When a Ge atom (bonded to 4 O at 1.73 to 1.90 Å; 2.6 Å from the defect's centre; 4.9 Å into the amorphous GeO2 from the other interface) at interstitial H (charge +1; 3.8 Å into the amorphous GeO2 from the interface) in a stack of GeO2 on Ge(001) is calculated with HSE06 (remark: one small model of the interface), the Ge IAO charge (ground state) is 1.66 e.

We ran HSE06 on a Ge atom (bonded to 3 Si at 2.40 to 2.55 Å; 2.1 Å from the defect's centre; 7.7 Å into the Si0.5Ge0.5 from the other interface) at a Si vacancy (charge 0; 7.7 Å into the Si0.5Ge0.5 from the interface) in a stack of fully strained Si0.5Ge0.5 on Si(001) (remark: one small model of the interface) and found that its Ge IAO charge (ground state) is -0.10 e.